Computed values

Compound, System, Functional, Remark, Result
5-atom In cluster on clean TiSi2(001) in the C54 structure, lowest-energy flat-lying configuration, r²SCAN+rVV10, "the thin slab distorts; the surface is metastable, as it has a lower form", "closest In···In contact within the cluster 2.98 Å; d_min to surface Si 2.66 Å; total Bader charge of the cluster 0.07 e; Hirshfeld net spin population N↑ − N↓ of the cluster 0.0 μ_B; adhesion energy of the cluster to the support, without cluster relaxation energy (positive = attractive) 8.32 eV"
amorphous In-Ga-Zn oxide (In:Ga:Zn = 3:1:1), "O atom (neighbours In at 2.15 Å (which has 5 O), In at 2.17 Å (5 O), In at 2.27 Å (6 O), In at 2.38 Å (6 O); 2.65 Å from the defect) at an O vacancy (charge +2; the missing O was bonded to 4 In; nearest metals In at 2.2 Å, In at 2.4 Å, In at 2.5 Å, In at 2.8 Å and Zn at 3.3 Å)", HSE06 ΔSCF on r²SCAN geometries, "not checked against measurements; a learned potential made the glass; includes a lasting rearrangement of the glass; without the cell's charged background, about 0.2 eV higher per unit of positive charge", O 1s core-level binding energy shift relative to the O average in the defect-free film 0.36 eV